Computed values

the gas-phase abstraction RuF5 + CH3 → RuF4 + CH3F by ωB97X-D3(BJ) → Hirshfeld charge on the Ru in the first product 0.99 e, C-F distance (new bond in the second product) 1.39 Å, C-F Mayer bond order (new bond in the second product) 0.86, Hirshfeld charge on the C in the second product -0.01 e